Calculated properties

compound & space group & method & magnetic moment [μB/atom] \\
\hline
C$_6$Nb$_7$ & R$\bar{3}$, #148 & GGA-PBEsol & 0.00 \\
AlFeGaSe$_4$ & P222, #16 & r²SCAN & 0.00 \\
Hf$_2$PdTe$_2$ & I4/mmm, #139 & GGA-PBEsol & 0.00 \\
Cu$_2$Fe$_2$Si & Cmcm, #63 & r²SCAN & 1.00 \\